First-principles data

r2SCAN+rVV10 predicts that an interstitial cobalt atom in MgZnSe2 (P-4m2) (ordered alloy) has a net atomic charge of Co from Bader analysis, defect charge state +2 of 0.78 e, a net atomic charge of Co from Bader analysis, defect charge state +1 of 0.46 e and a net atomic charge of Co from Bader analysis, defect charge state 0 of 0.18 e.